Calculated properties

According to hybrid DFT (HSE06), the (11-20) surface of N2TeZr2 [#194] (5.5 Å film) has a calculated smallest direct gap of 1.417 eV. According to DFT (LDA), a neutral Mo-on-S antisite (next to 2 Mo and 1 Ti) in a sheet of TiMoReS6 (27-atom cell) (remark: doubtful) has a work function of 5.16 eV. According to GAM, Rh substituting for Cu (site 2 of 2) in kesterite CZTSe [#82] (1 in 10) (remark: doubtful) has a substitution energy of 1.30 eV. At the DFT (r2SCAN) level, C substituting for Se in NiSe4Y5 [#87] (1 in 12) shows a substitution energy of 3.37 eV. According to MS1, O2PdRb2 [#36] (remark: doubtful: it includes the strain energy of another functional's geometry) has a formation energy of -1.05 eV/atom. According to PET-OMAD-S+D3(BJ) (machine-learned potential), a two-dimensional (2D) nanosheet of CdClI [#11] (1 layer) has a formation energy of -0.93 eV/atom. At the HSE12 level, the (010) surface of zinc molybdate [#14] (10.2 Å film) shows an ionization energy of 9.09 eV. According to DFT (r2SCAN), the (110) surface of Ag2AlTi [#123] (4.2 Å film) has a density of states within about 0.2 eV of the Fermi level of 0.710 states/eV per atom and a largest spin moment on one atom of 1.351 μB.